Simulation summary

1. CuCs3F6 [P-1], Cl_F defect (site 3 of 3), 1-in-18 replacement: GGA-PBEsol net spin moment of the cell 6 μB, largest spin moment on one atom 1.111 μB
2. Mg2SrN2 [P4mm], Si_N defect (site 2 of 2), 1-in-16 replacement: LAK net spin moment of the cell 1 μB, largest spin moment on one atom 0.187 μB
3. α-CuP2O4H4, V_O^× defect (site 2 of 2), supercell of 44 atoms: r2SCAN+D4 net spin moment of the cell 4 μB, largest spin moment on one atom 0.730 μB
4. GaInSe2 [P-6m2], In_Se^× defect (site 1 of 4), supercell of 48 atoms: HSE06+D3(BJ) (remark: doubtful) net spin moment of the cell 1 μB
5. RhLiRb2H6 [P-3m1], V_Li^× defect, supercell of 60 atoms: GGA-PBEsol net spin moment of the cell 1 μB, largest spin moment on one atom 0.163 μB
6. Mg3MoO6 [R3], neutral Mo vacancy, 70-atom cell: r²SCAN net spin moment of the cell 6 μB, largest spin moment on one atom 0.828 μB
7. CrTiHf2N4 [I-4m2], V_Cr^× defect, supercell of 32 atoms: GGA-PBEsol (remark: doubtful) net spin moment of the cell 7.003 μB
8. TlAlF4 [C2/c], neutral F vacancy (2-fold site), 24-atom cell: r²SCAN net spin moment of the cell 1 μB, largest spin moment on one atom 0.033 μB
9. TiCaF6 [R-3], In_Ti defect, 1-in-4 replacement: PBEsol+U (remark: doubtful) net spin moment of the cell 0.996 μB
10. beta-Al9Mn3Si, Mo_Mn defect, 1-in-6 replacement: LDA (remark: doubtful: the moment doesn't fit the electron count, so bands are partly filled on this k-mesh) net spin moment of the cell 3.567 μB, largest spin moment on one atom 1.074 μB
11. beta-Ga2Se3, Mo_Ga defect (site 1 of 2), 1-in-12 replacement: r²SCAN net spin moment of the cell 1 μB, largest spin moment on one atom 0.672 μB
12. monoclinic Ga2S3 [Cc], Bi substituting for S (site 2 of 3), 1 in 18: r²SCAN net spin moment of the cell 1 μB, largest spin moment on one atom 0.389 μB
13. CuH3NCl [I213], V_H^× defect, supercell of 48 atoms: r²SCAN net spin moment of the cell 1 μB, largest spin moment on one atom 0.432 μB
14. PtNiLa2O6 [C2/m], H_i^× defect, supercell of 30 atoms: GGA-PBEsol (remark: not the ground state) net spin moment of the cell 5 μB, largest spin moment on one atom 1.301 μB
15. Hg5ZnS6 [P3m1], Ag substituting for Hg (site 2 of 5), 1 in 20: r²SCAN (remark: doubtful: the moment doesn't fit the electron count, so bands are partly filled on this k-mesh) net spin moment of the cell 0.545 μB, largest spin moment on one atom 0.076 μB
16. PdSrF4 [I4/mcm], K_Sr defect, 1-in-4 replacement: N12 net spin moment of the cell 1 μB, largest spin moment on one atom 0.210 μB
17. Cu3BaO4 [Cmmm], Te_Cu defect (site 2 of 2), 1-in-12 replacement: r2SCAN+D3(BJ) (remark: doubtful: the moment doesn't fit the electron count, so bands are partly filled on this k-mesh) net spin moment of the cell 4.129 μB, largest spin moment on one atom 0.581 μB
18. Tl2CuAsO4 [P21], neutral Tl vacancy (4-fold site), 32-atom cell: LDA (remark: doubtful) net spin moment of the cell 0.000 μB, largest spin moment on one atom 0.000 μB
19. 2H-WTe2, As_W defect, 1-in-8 replacement: HSE (remark: doubtful) net spin moment of the cell 0.000 μB, largest spin moment on one atom 0.351 μB
20. MnF2 [Pbcn], neutral H interstitial, 24-atom cell: GGA-PBEsol net spin moment of the cell 1 μB, largest spin moment on one atom 4.290 μB
21. Zr3HfS4Se4 [P1], V_Se^× defect (site 4 of 4), supercell of 24 atoms: vdW-DF (remark: doubtful: the moment doesn't fit the electron count, so bands are partly filled on this k-mesh) net spin moment of the cell 1.648 μB, largest spin moment on one atom 0.457 μB
22. SnCdNa2S4 [I-4], Sr_Na defect (site 2 of 2), 1-in-8 replacement: r²SCAN (remark: doubtful) net spin moment of the cell 0.444 μB, largest spin moment on one atom 0.042 μB
23. Rb2Sb2Al2O7 [P-3m1], Cl_O defect (5-fold site), 1-in-14 replacement: MS-B86bl net spin moment of the cell 1 μB, largest spin moment on one atom 0.298 μB
24. NbAlSr2O6 [Fm-3m], Fe_Al defect, 1-in-4 replacement: r2SCAN+rVV10 net spin moment of the cell 5 μB, largest spin moment on one atom 4.037 μB
25. K2BaMo2O8 [R-3m], Nb substituting for Mo, 1 in 4: GGA-PBEsol net spin moment of the cell 1 μB, largest spin moment on one atom 0.215 μB
26. NiCo5Se8 [I-4m2], V_Se^× defect (next to 4 Co), supercell of 28 atoms: r2SCAN+rVV10 (remark: doubtful: the cells may be in different spin or electronic states, so their differences needn't come from the stated change) net spin moment of the cell 3.943 μB
27. UV2O6 [P-31m], neutral H interstitial, 27-atom cell: GGA-PBEsol net spin moment of the cell 13 μB, largest spin moment on one atom 1.143 μB
28. Al2BaO4 [Ama2], V_Al^× defect, supercell of 42 atoms: vdW-DF net spin moment of the cell 3 μB, largest spin moment on one atom 0.720 μB
29. GaNaGeO4 [I-4], Sn_Ga defect, 1-in-5 replacement: TM net spin moment of the cell 0.926 μB, largest spin moment on one atom 0.187 μB
30. Cd3MgTe4 [Amm2], Bi_Cd defect (site 1 of 2), 16.7% Bi doping: GGA-PBEsol (remark: doubtful: the moment doesn't fit the electron count, so bands are partly filled on this k-mesh) net spin moment of the cell 0.562 μB, largest spin moment on one atom 0.183 μB
31. BeCd2Zn5Te8 [R3m], neutral Te-on-Cd antisite (site 2 of 2), 48-atom cell: PBEsol+SOC (remark: doubtful: the moment doesn't fit the electron count, so bands are partly filled on this k-mesh) net spin moment of the cell 1.382 μB, largest spin moment on one atom 0.332 μB, largest orbital moment on one atom, in size 0.009 μB
32. spinel Mg2GeO4, Ag_Mg defect, 1-in-16 replacement: GGA-PBEsol net spin moment of the cell 1 μB, largest spin moment on one atom 0.418 μB